Within r2SCAN+SOC, rhombohedral Pt2CuZn(11-20) (space group R-3m, rhombohedral) (slab thickness = 5.5 Å) (remark: doubtful: it includes the strain energy of another functional's geometry) is found to have a surface energy of 1.79 J/m2.
The (100) surface of RhNi3 (space group Pmmn) (8.2 Å film) was studied in r2SCAN+rVV10 (remark: doubtful: it includes the strain energy of another functional's geometry), where its surface energy equals 2.38 J/m2.